Fe6PdCuAl8 in P4/mmm | r2SCAN | maximum magnetic moment on an individual atom 2.44 μB | saturation magnetization 0.01 T | absolute DOS spin polarization at EF 5 %
Fe2Ga3 in P-3m1, trigonal | r2SCAN (remark: the magnetic order is undecided) | maximum magnetic moment on an individual atom 2.44 μB | saturation magnetization 0.00 T | absolute DOS spin polarization at EF 0.00 % | ferromagnetic stabilization energy relative to the lowest competing magnetic order -2 meV per magnetic atom